| Crystal | Symmetry | System | Theory | Remark | me* [m0] |
|---|---|---|---|---|---|
| Zr₃GeO₈ | P4̄3m | - | HISS | - | 2.06 |
| Pb₇S₂Se₂Te₃ | P1̄ | - | HISS+SOC | doubtful: the gap is so narrow that the bands may be inverted | 0.05 |
| CsHg₂GaTe₄ | I222 | - | DFT-r2SCAN | - | 0.25 |
| Sn₃PbF₁₂ | P4/mmm | - | vdW-DF | doubtful: the cell's symmetry or starting geometry may have kept it from a lower structure | 0.60 |
| BaHBr₂ | Pm | - | rSCAN | - | 0.87 |
| SnSe | P21/m | sheet, 4 layers | DFT (LDA) | doubtful: the cells may differ in a second way, such as a distortion that only some of them made, so their differences needn't come from the stated change | 0.08 |
| Al₄GaN₃As₂ | P1 | - | DFT (LDA) | doubtful | 0.30 |
| InGaAl₂S₄Se₂ | Cm | - | r2SCAN+D3(BJ) | - | 0.31 |
| InGaAl2B2P6 | P1 | - | DFT-r2SCAN | - | 0.35 |
| Cd₂SnSiP₄ | I4̄ | - | HISS | - | 0.20 |
| Sb₂SeTe₂ | C2/m | isolated sheet, 2 layers | rev-vdW-DF2 | doubtful: the gap is so narrow that the bands may be inverted | 0.10 |
| Li₄Nb₄SO₇ | Cm | - | DFT-PBEsol | - | 2.05 |